DFT results

tetragonal PZT 50/50 (Pb2ZrTiO6) (space group P4mm) was studied in GGA-PBEsol, where its isotropic aggregate VS equals 2.390 km/s and its θD^el equals 334.4 K.
Within GGA-PBEsol, orthorhombic cesium silver iodide (CsAg2I3) (space group Cmcm) is found to have an isotropic aggregate VS of 1.011 km/s and a θD^el of 99.53 K.
6H-silicon carbide (space group P6_3mc) (initialized in the P63mc phase) was studied in GFN1-xTB (tight binding), where its isotropic aggregate VS equals 6.782 km/s and its θD^el equals 996.9 K. In experiments on it, the Debye temperature is 1200 K (6H, 300 K). In experiments on SiC (phase not stated), the transverse speed of sound is 7.52 km/s (ceramic, 293 K, sintered).
orthorhombic zirconium germanate (ZrGeO4) (space group Cmmm) was studied in GGA-PBE, where its isotropic aggregate VS equals 4.314 km/s and its θD^el equals 634.6 K.
rhombohedral gallium arsenide (GaAs) (space group R-3m) was studied in GFN1-xTB (tight binding), where its isotropic aggregate VS equals 2.327 km/s and its θD^el equals 262.3 K. Experiment gives GaAs (F-43m) a transverse speed of sound of 3.35 km/s (300 K) and a Debye temperature of 344 K (0 K).
Within rev-vdW-DF2, orthorhombic Cl3I3Rb2Sr2 (space group Pmmm) is found to have an isotropic aggregate VS of 1.628 km/s and a θD^el of 153.6 K.
TiPdSi2 (space group Pmmm) was studied in GGA-PBEsol, where its isotropic aggregate VS equals 2.192 km/s and its θD^el equals 308.3 K.
cubic Ru-Fe compound RuFe (space group Pm-3m) was studied in GGA-PBE (remark: doubtful), where its isotropic aggregate VS equals 3.092 km/s and its θD^el equals 438.4 K.